According to PBEsol on r²SCAN+rVV10 geometries, a free-standing (112) slab of tetragonal (P42/nmc) HfO₂ with 8 cation layers (hkl in the 3.6 × 3.6 × 5.2 Å cell setting, 2 H₂O/36 Å² adsorbed on each face) (remark: not checked against measurements) has an energy of the crystal that it was cut from relative to the bulk monoclinic (P21/c) phase of 134.8 meV per cation.

According to optB88-vdW//rev-vdW-DF2, *CH₃CHCH₃ → *CH₃CCH₃ + *H on C54-TiSi₂(111) (Si-terminated) (remark: not checked against measurements) has a reaction energy (each species adsorbed separately) of 0.61 eV.

At the PBEsol level, (Y, Nb) co-doped monoclinic Hf₀.₅Zr₀.₅O₂ (P21/c) with 12.5% Y and 12.5% Nb on the cation sites (no applied stress, one SQS realization with cell contents Hf₁₂Zr₁₂Y₄Nb₄O₆₄) (remark: not checked against measurements) shows a shortest edge of the pseudocubic cell of 5.126 Å, a middle edge of the pseudocubic cell of 5.211 Å and a longest edge of the pseudocubic cell of 5.294 Å.

According to r2SCAN, an O atom (bonded to 2 In and 1 Ga; to 1 In, 1 Ga and 1 Zn without the defect; 3.06 Å from the defect) at an O vacancy holding two H (charge +2; as one H on metal and a hydroxyl; the missing O was bonded to 2 In and 1 Zn; nearest metals In at 2.1 Å, Zn at 2.1 Å, In at 2.2 Å, Ga at 2.9 Å and Zn at 3.4 Å) in InGaZnO₄ quenched into the amorphous state at 3 K ps⁻¹ (remark: such values missed their lab check; a learned potential made the glass) has a quadrupole coupling C_Q of ¹⁷O of 5.56 MHz and a field-gradient asymmetry η of 0.14.

At the HSEsol level, the arsenic-arsenic pair (As_Si–As_Si) in Si-I (ground-state configuration in each charge state) (remark: the pair may not be bound) shows a relaxation volume (charge +2, Fermi level at the valence band top) of 5.1 Å³, a relaxation volume (charge +2, Fermi level at the conduction band bottom) of -0.3 Å³, a slope of the formation energy with tensile biaxial strain in the (001) plane (charge +2, Fermi level at the valence band top) of -40 meV/% and a slope of the formation energy with tensile strain under uniaxial stress along [110] (charge +2, Fermi level at the valence band top) of -18 meV/%.

According to scalar-relativistic ωB97M-V, an isolated Cr⁰–As⁰ atom pair (spin-polarized (unrestricted), lowest state found) (remark: unlike r2SCAN's) has a net number of unpaired spins (1.3 Å apart) of 3.

At the RPBE-D3//r²SCAN+rVV10 level, AlMe3 adsorbed on GaN(0001), with NH2 on three in four of the top Ga atoms and NH3 on the rest (molecular adsorption, coverage 0.95 nm⁻²) (remark: not checked against measurements; the slab has an unscreened polarization field) shows an adsorption energy (against half a free Al2Me6 molecule) of -0.58 eV.

At the r²SCAN+rVV10//rev-vdW-DF2 level, the surface dissociation step C₂H₆(ad) → 2 CH₃(ad) on rhodium(111) (remark: not checked against measurements; the slab's lower magnetic state isn't used) shows a reaction energy (each species adsorbed separately) of 0.02 eV.

At the harmonic transition-state theory on rev-vdW-DF2 level, the reaction CH2NC* → CH2* + CN* on Si-terminated CoSi2(111) (remark: this method missed its lab check on barriers) shows a log10 of the forward rate constant in s⁻¹ (200 °C) of 2.9, a log10 of the forward rate constant in s⁻¹ (300 °C) of 4.8, a log10 of the forward rate constant in s⁻¹ (400 °C) of 6.2 and a log10 of the backward rate constant in s⁻¹ (300 °C, per site at unit coverages) of 2.5.

At the RPBE level, atomic N adsorbed on bare NiSi(010), in the setting Pnma, whose b is the shortest axis (coverage 0.89 per nm²) (remark: the thin slab distorts; the surface is metastable, as it has a lower form) shows a shortest bond from adsorbate N to surface Si of 1.76 Å.

According to r2SCAN, interstitial iridium in alpha-quartz SiO₂ in P3₂21 (spin state with total moment 2 μB for defect charge +1 and 1 μB for defect charge 0, metastable form of the defect at charge +1) (remark: this method missed its lab check) has a transition level above valence band (+1/0) of 3.02 eV and a transition level below conduction band (+1/0) of 3.59 eV.

At the r²SCAN+rVV10 level, Si-doped polar orthorhombic ZrO₂ (Pca2₁) with Si on 6.25% of cation sites (0% biaxially strained (111) film, disorder represented by a single Zr₃₀Si₂O₆₄ SQS, concerted polarization flip via Pbcm as the oxygens pass between cations from one side of their plane to the other) (remark: not checked against measurements) shows a switching barrier of 172.3 meV per formula unit, an energy of the reversed state relative to the start, with the dopants left in place of 0.2 meV per formula unit, a spontaneous polarization (half the charge switched along c) of 79.6 μC/cm² and a spontaneous polarization (normal to the film) of 46.5 μC/cm².

At the r²SCAN+rVV10//rev-vdW-DF2 level, the reaction Al(N(CH₃)₃)* → Al* + N(CH₃)₃* on Al/Ir-terminated IrAl(110) (remark: this method puts whole depositions too far uphill) shows a reaction energy (each species adsorbed separately) of 0.67 eV.

According to r²SCAN-D4//ωB97X-D3(BJ), the gas-phase ion-pair formation e⁻ + InMe3(PH3) → InMe3⁻ + PH3⁺ + e⁻ (remark: not checked against measurements) has a thermochemical threshold energy at 0 K of 9.65 eV.

At the transition-state theory on r²SCAN+rVV10 level, isopropanol adsorbed on bare W(110) (1.13 nm² cell, gas at 10 Pa) shows a log10 of the equilibrium fractional coverage by the intact molecule, ignoring reactions (250 °C) of -1.1.

At the LDA level, wurtzite-structure GaN with an overall cation-site Sc fraction of 25% and the dopants placed only in every other basal plane (Ga₃₆Sc₁₂N₄₈ periodic cell, no epitaxial constraint, relaxed lattice, free of domain walls) (remark: not checked against measurements) shows an elastic constant C11 of 307 GPa, an elastic constant C12 of 137 GPa, an elastic constant C13 of 121 GPa, an elastic constant C33 of 294 GPa and an elastic constant C44 of 71 GPa.

According to r²SCAN on r²SCAN+rVV10 geometries, reacted Mo(CO)6 (split into C5MoO5 (on Ge) and CO (on Ge)) on bare Ge(100), with buckled dimers (p(2×2)) (coverage 0.78 per nm²) (remark: other products may be lower) has a shift of the vacuum level by the adsorbate (relative to the adsorbate-free surface) of 0.18 eV.

At the HSE06 level, silicon-site vanadium in β-Si₃N₄ (ground-state configuration in each charge state) (remark: the supercell may bias an open shell's anisotropy; not checked against measurements) shows a slope of the formation energy with tensile biaxial strain in the (001) plane (charge -1, Fermi level at the valence band top) of -167 meV/%, a slope of the formation energy with tensile strain under uniaxial stress along [100] (charge -1, Fermi level at the valence band top, minimum over orientations) of -94 meV/% and a slope of the formation energy with tensile strain under uniaxial stress along [100] (charge -1, Fermi level at the valence band top, maximum over orientations) of -17 meV/%.

According to detailed balance with unit sticking on r²SCAN+rVV10//rev-vdW-DF2, CH₃CH₂CH₂CH₃ on Si-terminated HfSi(210) (b < c < a setting) (remark: the same calculation in rev-vdW-DF2 missed its lab check on binding energies) has a log10 of the desorption rate constant in s⁻¹ (200 °C) of 10.0, a log10 of the desorption rate constant in s⁻¹ (300 °C) of 11.0 and a log10 of the desorption rate constant in s⁻¹ (400 °C) of 11.6.

According to PBE0-D3(BJ) on r²SCAN+rVV10 geometries, the reaction Al-O + HF → Al-F + H-O of one molecule with one Al-O bond in amorphous Al2O3 (at one 1.91 Å bond picked as typical, with the attacked Al bonded to 5 O, and the leaving O to 4 Al at angles of 91°, 92° and 156° to the bond) (remark: a learned potential made the glass) has a theoretical gap of the cell at Γ (before the molecule comes) of 6.40 eV.

According to PBEsol on r²SCAN geometries, slip by 1/3[11-20] on (0001) in Ti₂AlN in P6₃/mmc (interlayer distance across the slip plane: 2.24 Å) (remark: not checked against measurements) has a unstable stacking fault energy (relaxed only along the normal) of 1687 mJ/m².

At the r²SCAN+rVV10 level, polar orthorhombic (Pca21) HfO2 with uncompensated vacancies on 3.12% of the O sites ((111) film at -2% biaxial strain, Hf32O62 cell, uniform polarization reversal through the tetragonal structure) shows a volume per cation site (at the transition state) of 32.74 Å³ and a theoretical band gap (at the transition state) of 1.73 eV.

At the RPBE//rev-vdW-DF2 level, the reaction SiH2Cl2* → SiHCl2* + H* on Si-terminated IrSi(011) (axes b < a < c) shows an energy of the transition state relative to the gas-phase reactant of 0.37 eV.

According to TASK, interstitial H near the monoclinic HfO₂(001)/amorphous SiO₂ interface (4.7 Å deep in monoclinic HfO₂ as measured from interface 1, binding 1 O when charged +1 and 3 Hf when charged -1) (remark: one site in one model; shallow levels aren't counted) has a stable charge with the Fermi level at the VBM of monoclinic HfO2 of 1 e and a stable charge with the Fermi level at the CBM of monoclinic HfO2 of -1 e.

According to PBE0-D3(BJ)//ωB97X-D3(BJ), an intermediate of the gas-phase oxidative addition Ru(C2H5)Cp(CO) + H2 → RuH2(C2H5)Cp(CO) (singlet, with both the reactant and the product bonds) (remark: not checked against measurements) has an enthalpy at 298 K relative to the separated reactants of -40.1 kJ/mol.

At the ωB97M-V/SMD//B3LYP-D4 with 12 explicit outer waters level, the reaction [Bi(H₂O)₈]³⁺ + Cl⁻ ⇌ [BiCl(H₂O)₇]²⁺ + H₂O in aqueous solution (remark: this method missed its lab check; the method's mean absolute error on like measurements is 1.8 log units) shows a log10 of the binding constant at 25 °C of 0.7 and a standard Gibbs energy of reaction at 25 °C of -4.2 kJ/mol.

According to r²SCAN+rVV10//rev-vdW-DF2, the reaction Ir(EtCp)* + O* → Ir(cyclo[C(CHCH3)CHCHCHCH])* + OH* on Ir(211) (remark: the same calculation in rev-vdW-DF2 missed its lab check) has an activation barrier from the separately adsorbed reactants of 1.32 eV.

At the HSE06 level, lanthanum-site tin in hexagonal La₂O₃ in P3̄m1 (ground-state configuration in each charge state) (remark: not checked against measurements) shows a relaxation volume (charge +1, Fermi level at the valence band top) of -1.1 Å³, a relaxation volume (charge +1, Fermi level at the conduction band bottom) of -0.2 Å³, a slope of the formation energy with tensile biaxial strain in the (001) plane (charge +1, Fermi level at the valence band top) of 138 meV/%, a slope of the formation energy with tensile strain under uniaxial stress along [100] (charge +1, Fermi level at the valence band top, minimum over orientations) of 19 meV/% and a slope of the formation energy with tensile strain under uniaxial stress along [100] (charge +1, Fermi level at the valence band top, maximum over orientations) of 26 meV/%.

At the r²SCAN-D4//ωB97X-D3(BJ) level, the gas-phase ion-pair formation e⁻ + CuCl(NMe3) → CuCl⁻ + NMe3⁺ + e⁻ (remark: not checked against measurements) shows a thermochemical threshold energy at 0 K of 8.00 eV.

At the LAK on r²SCAN geometries level, an O atom (neighbours Ga at 1.86 Å (which has 5 O), Zn at 1.89 Å (3 O), Zn at 1.99 Å (4 O), Zn at 2.40 Å (4 O); 2.38 Å from the defect) at an O vacancy holding two H (charge +1; as two H on metals; the missing O was bonded to 2 Ga and 2 Zn; nearest metals Ga at 2.0 Å, Zn at 2.0 Å, Zn at 2.3 Å, Ga at 2.4 Å and Ga at 3.3 Å) in gallium zinc oxide (amorphous, 5 Ga per 1 Zn) (remark: a learned potential made the glass; this form is never the stable one in HSE06) shows an isotropic ¹⁷O hyperfine coupling of -43.0 MHz, a principal ¹⁷O hyperfine value (smallest in size) of -10.0 MHz, a principal ¹⁷O hyperfine value (middle in size) of -11.0 MHz and a principal ¹⁷O hyperfine value (largest in size) of -107 MHz.

At the harmonic transition-state theory on rev-vdW-DF2 level, the MoSi₂(112) surface reaction Si₃H₈* → SiH₃SiHSiH₃* + H* (tetragonal structure, Si-terminated slab, 16.9 at./nm² of preadsorbed Si) (simulation cell of 1.24 nm² in the surface plane) (remark: this method missed its lab check on clean surfaces' barriers; the surface itself rearranges; the layer rearranges into a lower form than its reference; the layer has a lower arrangement that the search missed; counts from the reactant's rearranged layer) shows a log10 of the forward rate constant in s⁻¹ (200 °C) of 8.2, a log10 of the forward rate constant in s⁻¹ (300 °C) of 8.8, a log10 of the forward rate constant in s⁻¹ (400 °C) of 9.2 and a log10 of the backward rate constant in s⁻¹ (300 °C, per site at unit coverages) of -2.5.

At the transition-state theory on r²SCAN+rVV10 level, Mo(C6H6)2 adsorbed on clean Ru(0001) surface (lateral cell area: 1.01 nm²) (remark: a structure isn't fully relaxed; crowded by its periodic images; the adsorbed molecule has a nearly broken bond) shows a Arrhenius activation energy of molecular desorption (250 °C) of 4.48 eV, a log10 of the prefactor of molecular desorption in s⁻¹ (250 °C) of 17.3, a log10 of the rate constant of molecular desorption in s⁻¹ (150 °C) of -36.0, a log10 of the rate constant of molecular desorption in s⁻¹ (250 °C) of -25.8, a log10 of the rate constant of molecular desorption in s⁻¹ (350 °C) of -18.9 and a log10 of the rate constant of molecular desorption in s⁻¹ (450 °C) of -13.9.